Calculated properties

| Crystal | Symmetry | System | Method | Remark | Result |
|---|---|---|---|---|---|
| reaction Ru(Me-amd)2(CO)* → Ru(Me-amd)2* + CO* on Ru/Si-terminated CsCl-type RuSi(110) | - | Me-amd: N,N'-dimethylacetamidinate | rev-vdW-DF2 | - | dTS(Ru-C), breaking bond 2.03 Å; magnitude of the TS imaginary frequency with the slab atoms held fixed 390 cm⁻¹; Q_ads^TS (Bader, net) -1.07 e; ZPE correction to the forward barrier -0.07 eV |
| SiH₂CH₃* → CH₃* + SiH₂* on the Si-terminated (10-11) surface of hexagonal MoSi₂ | - | - | optB88-vdW//rev-vdW-DF2 | the same calculation in rev-vdW-DF2 missed its lab check; the barrier may be far too high, as the path may not begin at the reactant's lowest pose | ETS − EIS, with the adsorbed reactant as initial state 0.87 eV |
| TiO₂(101) (anatase, clean surface) | - | ordered monolayer of the phosphonic acid C12H27O3P (R-PO(OH)2 → RPO3H* + H*, R = dodecyl, H* on a surface anion) | rev-vdW-DF2 | this kind of calculation missed its lab check; at one density or more, protons moved, so the layer isn't quite the equation's product | most stable coverage by energy per molecule (among 2.58, 3.45 and 5.17) 2.58 molecules/nm² |
| Ru(0001) (clean surface) | - | bis(2,4-dimethylpentadienyl)ruthenium adsorbed on a full inhibitor layer of butanethiol (bound by BuSH → C4H9S* + ½ H2; 5.7 per nm²), supercell area of 1.57 nm² | rev-vdW-DF2//r²SCAN+rVV10 | not checked against measurements | molecular E_ads, negative for exothermic adsorption -0.48 eV |
| selenium–strontium neutral-atom pair in isolation | - | lowest electronic state found, head-on collision, vs. center-of-mass energy | scalar-relativistic CCSD(T) | not checked against measurements | internuclear separation at closest approach for E = 1 eV 2.015 Å; internuclear separation at closest approach for E = 3 eV 1.921 Å; internuclear separation at closest approach for E = 10 eV 1.723 Å; internuclear separation at closest approach for E = 100 eV 1.136 Å; internuclear separation at closest approach for E = 300 eV 0.862 Å; internuclear separation at closest approach for E = 1000 eV 0.621 Å |
| wurtzite AlN(0001) thin film sandwiched between WSi₂(110) electrodes under short-circuit conditions | - | 8 cation planes thick, tetragonal WSi2 strained to fit the film, abrupt single-domain model, at the interface that the polarization points away from | r²SCAN+rVV10 | not checked against measurements; an electrode reconstructed | N_contacts/A for N(film)–Si(electrode) 5.3 per nm²; minimum distance between N in the film and Si in the electrode 1.77 Å; ⟨d⟩ of N(film)–Si(electrode) contacts 1.82 Å; N_contacts/A for N(film)–W(electrode) 6.7 per nm²; minimum distance between N in the film and W in the electrode 2.32 Å; ⟨d⟩ of N(film)–W(electrode) contacts 2.44 Å |
| zinc orthostannate | P4₁22, tetragonal | Na at an interstitial site (Naᵢ), chemical potentials referenced to the elemental phases | rev-vdW-DF2 with HSE06 band edges | a lower state may be missing; not checked against measurements | defect formation energy with EF halfway between the VBM and CBM -0.60 eV; lowest-formation-energy charge state at midgap 1 e |
| Mo(HI)(NH)* → Mo(NH)* + HI* on the Mo/N-terminated β-Mo₂N(001) surface | - | - | harmonic transition-state theory on RPBE//rev-vdW-DF2 | the program warned about an electronic state | 300 °C reverse rate constant per site at unit coverages, log10(k/s⁻¹) 11.7 |
| Al substituting for Ni at the metastable form of the coincidence interface of NiAl(110) with N-terminated wurtzite AlN(000-1) | - | substituting on the most compressed Ni site, one antisite atom per 0.93 nm², matched at 8:11 surface cells, rotated by 12.4°, AlN strained by 3.7% and -2.7% | DFT (r2SCAN) | not checked against measurements; an idealized interface, with no sites tried inside the AlN; the clean interface may be only metastable | segregation energy relative to a substitutional site in bulk NiAl (negative = favorable segregation) -0.21 eV |
| a free-standing (011) film of 8 cation layers cut from polar orthorhombic (Pca21) ZrO2 | - | polar axis c, at +1.5% biaxial strain, with 1 × (OH⁻ added on the positive face and H⁺ added on the negative face) per 39 Å² cell | r²SCAN+rVV10 | not checked against measurements | mean metal–ligand bond distance ⟨d⟩ in metal layer 1 numbered from the positive polar face 2.098 Å; mean metal–ligand bond distance ⟨d⟩ in metal layer 2 numbered from the positive polar face 2.155 Å; mean metal–ligand bond distance ⟨d⟩ in metal layer 3 numbered from the positive polar face 2.159 Å; mean metal–ligand bond distance ⟨d⟩ in metal layer 4 numbered from the positive polar face 2.156 Å; mean metal–ligand bond distance ⟨d⟩ in metal layer 5 numbered from the positive polar face 2.153 Å; mean metal–ligand bond distance ⟨d⟩ in metal layer 6 numbered from the positive polar face 2.151 Å |
| substitutional Zn on one Si site 0.4 Å below the Si-terminated NbSi₂(10-12) surface | - | - | BEEF-vdW on rescaled rev-vdW-DF2 geometries | the same calculation in rev-vdW-DF2 missed its lab check on pure metals | substitution energy of Zn for Si relative to bulk Zn and bulk Si 0.62 eV; segregation energy ΔE_seg referenced to a like site 4.1 Å beneath the surface (negative values favour this site) -0.58 eV |
| HfO₂/Si(001) stack | - | O atom (bonded to 2 Si at 1.59 to 1.67 Å with an angle of 144°; 1.6 Å from the defect's centre; 0.2 Å into the Si from the interface) at a Si dangling bond (backed by two Si and one O) (charge +1; 1.1 Å into the Si from the interface) in a stack | r²SCAN ΔSCF on HSE06 geometries | atoms' shifts narrowly missed their lab check; one small model of the interface; includes this model's interface dipole | O 1s CLS vs. mean BE inside defect-free a-HfO₂ 1.28 eV |
| an O vacancy in amorphous Ga-Zn oxide (Ga:Zn = 1:2) | - | 156-atom sample no. 3 | r²SCAN + transition-state theory | a learned potential made the glass; not checked against measurements; corrected for the glass's own relaxation | Arrhenius activation energy of the defect diffusivity (q = +2, 100–400 °C) 1.21 eV; log10 of the diffusion prefactor in cm²/s (charge +2, 100 to 400 °C) -1.4 |
| the aqueous equilibrium [Co(C2H7NO)(H2O)4]²⁺ + C2H7NO ⇌ [Co(C2H7NO)2(H2O)2]²⁺ + 2 H2O | - | ligand, in any protonation state: ethanolamine | ωB97M-V/SMD//B3LYP-D4 with 12 explicit outer waters | this method missed its lab check; the method's mean absolute error on like measurements is 1.8 log units | log10 of the stability constant at 25 °C 5.2; standard reaction free energy ΔG° at 25 °C -29.9 kJ mol⁻¹ |
| gas-phase abstraction Ni(dmap)2 + OH → Ni(CH3N(CH3)CHCH(CH3)O)(dmap) + H2O | - | dmap: 1-dimethylamino-2-propoxide | PW6B95-D3(BJ)//ωB97X-D3(BJ) (ωB97X-V for some structures) | the same calculation in ωB97M-V missed its lab check on transition metals' reaction enthalpies; spin-contaminated | ΔH of reaction at 298 K -114.2 kJ mol⁻¹ |
| gas-phase reaction ZnH(NEt2) → ZnH(NHEt) + C2H4 | - | - | ωB97M-V//PBE0-D3(BJ) | not checked against measurements | ΔH‡ (298 K), one step 272.1 kJ mol⁻¹; one-step activation free energy at 298 K and 1 bar 270 kJ mol⁻¹; one-step activation free energy at 500 K and 1 bar 268 kJ mol⁻¹; one-step activation free energy at 700 K and 1 bar 266 kJ mol⁻¹ |
| perovskite modification of LaErO₃ | - | equilibrium Pnma lattice, pseudocubic axes a, b, c from shortest to longest | r²SCAN+rVV10 | this method missed its lab check | ω_soft (E ∥ a) 126 cm⁻¹; frequency of the soft mode polarized along b 126 cm⁻¹; wavenumber of the soft transverse optical phonon polarised along c 77 cm⁻¹; fractional soft-mode contribution to ε_ion along a 0.22; fractional soft-mode contribution to ε_ion along b 0.22; soft-mode fraction of the ionic dielectric constant along c 0.60 |
| M-phase (P21/c) Hf₀.₅Zr₀.₅O₂ (001) film with 6 layers of metal ions and vacuum on both sides | - | alternating Hf and Zr planes, 1 NH₃ adsorbed per 27 Å² cell on each surface | r²SCAN+rVV10 | not checked against measurements; sensitive to the arrangement of H | average cation Bader charge in cation layer 1 (counted from the surface with the higher vacuum level) 2.62 e; average cation Bader charge in cation layer 2 (counted from the surface with the higher vacuum level) 2.66 e; average cation Bader charge in cation layer 3 (counted from the surface with the higher vacuum level) 2.66 e; average cation Bader charge in cation layer 4 (counted from the surface with the higher vacuum level) 2.66 e; average cation Bader charge in cation layer 5 (counted from the surface with the higher vacuum level) 2.66 e; average cation Bader charge in cation layer 6 (counted from the surface with the higher vacuum level) 2.61 e |
| aqueous [ScCl(OH)(H₂O)₄]⁺ ion | - | singlet octahedral complex | ωB97M-V/SMD//B3LYP-D4 with no outer waters | - | Sc–Cl Wiberg BO 0.74; scandium–hydroxo Wiberg bond order (WBO) 0.90; smallest Sc–O(water) Wiberg bond index (WBI) 0.28; maximum Sc–OH₂ Wiberg bond index 0.35 |
| beryllium telluride | F-43m, cubic | slip by 1/2[1-10] on (111), cut through the narrowly spaced double layer, i.e. the glide set | LDA on r²SCAN geometries | not checked against measurements | γus (normal and lateral relaxation) 962 mJ/m² |
| gaseous RhF3⁻ | - | doublet, anion of: rhodium trifluoride | ωB97X-D3(BJ) | a ground state's spin is unsure | harmonic vibrational wavenumber (mode 1 of 6, in increasing order) 105 cm⁻¹; harmonic vibrational wavenumber (mode 2 of 6, in increasing order) 157 cm⁻¹; harmonic vibrational wavenumber (mode 3 of 6, in increasing order) 215 cm⁻¹; harmonic vibrational wavenumber (mode 4 of 6, in increasing order) 498 cm⁻¹; harmonic vibrational wavenumber (mode 5 of 6, in increasing order) 549 cm⁻¹; harmonic vibrational wavenumber (mode 6 of 6, in increasing order) 555 cm⁻¹ |
| first transition state (TS1) along the pathway by which HCl breaks the Si–O bond of Si(OH)₃-OSiH₃ (a cluster representing SiO₂) in water | - | 3 further explicit waters, etchant at 1 mol/L, its parts already together, associative path; at this point: Si-Cl forms and 2 H transfers | ωB97M-V/SMD//B3LYP-D4 | - | Si-O Wiberg bond order (bond to the leaving group) 0.44; charge of the central Si in Knizia's intrinsic atomic orbital scheme 1.77 e; IAO charge q(O) of the leaving atom -0.88 e; WBI of the forming Si–Cl bond 0.56 |
| layered hexagonal Al₀.₆₇Sc₀.₃₃N doped with 8.33 cat% Ga, held flat | - | epitaxially strained to the (0001) plane of the wurtzite phase at -3% biaxial strain, single Al₂₈Sc₁₆Ga₄N₄₈ SQS | DFT (PBEsol) | not checked against measurements | energy above the wurtzite film 434.5 meV per formula unit |
| gaseous SiMeI2⁻ | - | singlet, anion of: diiodo(methyl)silicon | ωB97X-D3(BJ) | - | Hirshfeld charge q(Si) -0.08 e; Hirshfeld charge on the CH₃ ligand -0.23 e; Hirshfeld atomic charge of each I -0.34 e |
| an intermediate of the gas-phase ligand exchange HfF4 + AlCl3 → HfClF3 + AlCl2F | - | singlet, with both the old and the new bonds | ωB97X-D3(BJ) | - | r(Al–F) for the bond made in the reaction 1.76 Å; Mayer bond index of the Al-F bond that the reaction creates 0.69 |
| bare TiN (100) substrate | - | C atom (bonded to 3 H and N; one of 6 alike) of intact adsorbed SiH(NMe2)3, coverage 0.86 × 10¹⁴ cm⁻² | r²SCAN+rVV10 | - | smallest bonded C–H distance 1.09 Å; longest C–H bond length 1.10 Å; length of the C–N bond 1.47 Å; Δz above the uppermost heavy atom of the adsorbate-free surface 2.9 Å |
| non-crystalline In₂O₃ | - | O atom (neighbours In at 2.08 Å (which has 5 O), In at 2.20 Å (6 O), In at 2.29 Å (5 O), In at 2.33 Å (6 O)), defect-free quenched model 1 in its rearranged, lower-energy state, convolved with a 1 eV broadening function, energy axis calibrated on the observed ZnO peak | r²SCAN with a full core hole | not checked against measurements; a learned potential made the glass | O K-edge absorption cross section at the 1st of 3 peaks 1.28 Mb; O K-edge absorption cross section at the 2nd of 3 peaks 0.72 Mb; maximum cross-section of the 3rd of 3 peaks in the O K-edge absorption spectrum 0.34 Mb |
| substitutional N on the O site in amorphous In-Ga-O (In:Ga = 1:1) | - | charge -1, as a nitride ion, with N bonded to Ga at 1.94 Å, Ga at 1.95 Å, Ga at 2.09 Å, In at 2.21 Å | DFT (r2SCAN) | a learned potential made the glass | highest harmonic vibrational frequency of the defect atoms (host fixed) 635 cm⁻¹; Bader charge q_Bader of that N -1.57 e |
| non-crystalline HfO₂ with 6.7 surface OH groups per square nanometer | - | methoxo(methyl)bis(methylcyclopentadienyl)hafnium adsorbed on a full inhibitor layer of (dimethylamino)trimethylsilane (bound by SiMe3(NMe2) + H* → SiC3H9* + C2H7N; 2.5 per nm²), surface cell area 1.19 nm², p = 10 Pa | transition-state theory on rev-vdW-DF2//r²SCAN+rVV10 | not checked against measurements; one patch of a glass that a learned potential made; with estimated vibrations | log10 θ_mol,eq (fractional, non-reactive) at 250 °C -9.3 |
| non-crystalline SiO₂ with 4.1 surface OH groups per square nanometer | - | MoCl5 adsorbed on a full inhibitor layer of methanesulfonic acid (bound by MeSO3H + OH* → CH3SO3* + H2O; 3.4 per nm²), less one molecule per cell,, supercell area of 1.45 nm² | optB88-vdW//r²SCAN+rVV10 | not checked against measurements; one patch of a glass that a learned potential made; the slab has a lower form | molecular E_ads, negative for exothermic adsorption -1.04 eV |
| splitting of surface-bound H₂O into surface-bound OH and H on the Al/Ni-terminated (110) face of NiAl already carrying 10.7 adsorbed oxygen atoms per square nanometer | - | A = 0.94 nm² | optB88-vdW//rev-vdW-DF2 | the same calculation in rev-vdW-DF2 missed its lab check on clean surfaces' barriers; the surface itself rearranges; the barrier may be too high, as the path starts above the reactants' lowest state | ETS − EIS, with the adsorbed reactant as initial state 1.14 eV |
| non-crystalline InGaZnO₄ | - | O atom (bonded to 1 In and 3 Zn; 2.68 Å from the defect) at an O vacancy (charge 0; the missing O was bonded to 1 In and 3 Zn; nearest metals Zn at 1.6 Å, In at 1.7 Å, Zn at 1.8 Å, Zn at 2.8 Å and Zn at 3.3 Å) | LAK on r²SCAN geometries | such values missed their lab check; a learned potential made the glass; includes a lasting rearrangement of the glass | nuclear quadrupole coupling constant C_Q of ¹⁷O 3.39 MHz |